Computed values

Task: estimate the PBEsol ΔSCF on r2SCAN+rVV10 geometries result for a surface Zr atom (bonded to 6 O; 1.4 Å below the adsorbate-free surface's top heavy atom) beside the adsorbed product of the step OH* + MeSO3H → O3SMe* + H2O on (-111)-oriented monoclinic ZrO2 after surface hydroxylation (4.5 × 10¹⁴ OH/cm² in bridging sites) (adsorbed at a surface density of 0.75 × 10¹⁴ per cm²) (remark: its lab check passed, but had no case like this; its calibration, in a metal, may not carry over; the product may have lower forms; less sure for a transition metal in a compound).
Answer: zirconium 3d5/2 ionisation energy referred to the adsorbate-free surface's vacuum level after calibration against a single measured line 186.15 eV